Calculated properties

1. Al1 B1 N1 P1 (space group P-6m2), ε<sub>biax</sub> = +2% in the (0001) plane, all other strains zero: PBE+D3(BJ) energy relative to the unstrained cell 19.96 meV/atom, mean in-plane stress, positive in tension 10.89 GPa
2. Mo6 Ta1 (space group Fmmm), uniaxially strained by +3% along [010], zero transverse strain: EAM (force field) energy relative to the unstrained cell 17.33 meV/atom, uniaxial stress, positive in tension 11.32 GPa
3. Hf1 In2 Mg1 O6 (space group P-3m1), +0.75% uniaxial deformation along [11-20]: GGA-PBEsol energy relative to the unstrained cell 0.233 meV/atom, uniaxial stress, positive in tension 0.910 GPa
4. Co1 Mn1 Ni6 (space group P4/mmm), [100], [001] shear strain component = +1.5%: MEAM (force field) energy relative to the unstrained cell 0.858 meV/atom, shear stress 1.647 GPa
5. hexagonal InN, ε<sub>biax</sub> = +3% in the (0001) plane, all other strains zero: LDA (remark: doubtful: it includes the strain energy of another functional's geometry) energy relative to the unstrained cell 34.03 meV/atom
6. Ba1 Ca1 F4 (space group P4/mmm), (001) plane strained biaxially by +2%: r²SCAN energy relative to the unstrained cell 4.104 meV/atom, mean in-plane stress, positive in tension 2.351 GPa
7. In2 O5 Zn2 (space group P6<sub>3</sub>/mmc), (0001) plane strained biaxially by +1%: PBEsol+D3 energy relative to the unstrained cell 2.355 meV/atom, mean in-plane stress, positive in tension 2.764 GPa
8. Zn3S2Se (space group P3m1), -1% biaxial strain in the (0001) plane: PET-OMat-S (machine-learned potential) energy relative to the unstrained cell 1.796 meV/atom, mean in-plane stress, positive in tension -1.376 GPa
9. Al1 Ga1 O3 (space group Cm), (001) plane strained biaxially by -0.5%: SevenNet-l3i5 (machine-learned potential) energy relative to the unstrained cell 0.557 meV/atom, mean in-plane stress, positive in tension -1.734 GPa
10. m-ZrO<sub>2</sub>, (010) plane strained biaxially by -0.75%: LDA energy relative to the unstrained cell 1.054 meV/atom, mean in-plane stress, positive in tension -1.708 GPa
11. tetragonal rutile SnO<sub>2</sub>, ε<sub>biax</sub> = +2% in the (001) plane, all other strains zero: rigid-ion Morse (force field) energy relative to the unstrained cell 13.77 meV/atom, mean in-plane stress, positive in tension 8.752 GPa
12. B27 TiSi, (100) plane strained biaxially by +1%: MACE-MPA-0 (machine-learned potential) energy relative to the unstrained cell 2.043 meV/atom, mean in-plane stress, positive in tension 2.228 GPa
13. Al3 O6 V1 (space group R3), (0001) plane strained biaxially by +2%: PET-OMat-S+D3(BJ) (machine-learned potential) energy relative to the unstrained cell 11.04 meV/atom, mean in-plane stress, positive in tension 9.505 GPa
14. B1 Co1 (space group Pnma), (001) plane strained biaxially by -2.25%: GGA-PBEsol energy relative to the unstrained cell 13.49 meV/atom, mean in-plane stress, positive in tension -13.15 GPa
15. O5 Ti1 W1 (space group Pmn2<sub>1</sub>), [010], [001] shear strain component = +6.75%: MACE-MPA-0 (machine-learned potential) energy relative to the unstrained cell 10.72 meV/atom, shear stress 3.721 GPa
16. L10 CuNi (space group P4/mmm), +3% uniaxial deformation along [100]: r²SCAN energy relative to the unstrained cell 4.989 meV/atom, uniaxial stress, positive in tension 4.377 GPa
17. Ge5 N8 Si1 (space group Pm), ε<sub>biax</sub> = +1.5% in the (001) plane, all other strains zero: r²SCAN energy relative to the unstrained cell 7.524 meV/atom, mean in-plane stress, positive in tension 6.913 GPa
18. alpha-GeTe (space group R3m), ε<sub>biax</sub> = +3% in the (0001) plane, all other strains zero: MACE-MPA-0 (machine-learned potential) energy relative to the unstrained cell 14.45 meV/atom, mean in-plane stress, positive in tension 2.567 GPa
19. As1 In5 P4 (space group R3m), (0001) plane strained biaxially by -3%: GFN1-xTB (tight binding) energy relative to the unstrained cell 17.59 meV/atom, mean in-plane stress, positive in tension -3.540 GPa
20. wurtzite CdS (space group P63mc), -0.75% biaxial strain in the (0001) plane: Stillinger-Weber (force field) energy relative to the unstrained cell 1.220 meV/atom, mean in-plane stress, positive in tension -1.071 GPa
21. trigonal Te (space group P3121), +4.5% shear strain between [1-100] and [0001]: PBE+D3 energy relative to the unstrained cell 9.383 meV/atom, shear stress 2.081 GPa
22. Cu2 Ga1 O4 Sc1 (space group P-3m1), -1.6% uniaxial deformation along [0001]: PBE+U energy relative to the unstrained cell 3.381 meV/atom, uniaxial stress, positive in tension -5.322 GPa
23. Ge3Si3N8 (space group Pm), -1% biaxial strain in the (100) plane: SevenNet-l3i5 (machine-learned potential) energy relative to the unstrained cell 2.620 meV/atom, mean in-plane stress, positive in tension -3.636 GPa
24. C1 Si1 Sn2 (space group P3m1), -1.2% uniaxial deformation along [0001]: PET-OMat-S (machine-learned potential) energy relative to the unstrained cell 1.468 meV/atom, uniaxial stress, positive in tension -1.820 GPa